With DFT (r2SCAN), we obtain for orthorhombic BiK$_2$Li$_4$Sb (Pmm2) (-2.25% strain along the [001] axis, no transverse cell relaxation) a calculated band gap of 1.13 eV.
With HSE06+D3, we obtain for tetragonal magnesium sulfide (MgS) (P4/nmm) a calculated band gap of 3.75 eV.
Calculations on orthorhombic C$_2$Mo$_2$NNb (Amm2) with hybrid DFT (HSE06) yield a calculated band gap of 0.00 eV.
Calculations on ZnP2 (Pna21) with DFT (PBEsol) yield a calculated band gap of 1.33 eV. In experiments on ZnP2 (β), the band gap is 1.6 eV (single crystal, direct, forbidden transition, E perpendicular to c, optical absorption).
Calculations on tetragonal AlCCo$_2$Fe (P4/mmm) with r2SCAN+rVV10 yield a calculated band gap of 0.00 eV.
Calculations on monoclinic Ca$_6$S$_5$Se (C2/m) (-3% strain along the [100] axis, no transverse cell relaxation) with hybrid DFT (HSE06) yield a calculated band gap of 3.13 eV.
Calculations on cubic AuNb$_6$Pd (Pm$\bar{3}$) with hybrid DFT (HSE06) yield a calculated band gap of 0.00 eV.
Calculations on monoclinic AsMg$_4$N$_6$P (Cm) with r2SCAN+D3(BJ) yield a calculated band gap of 3.78 eV.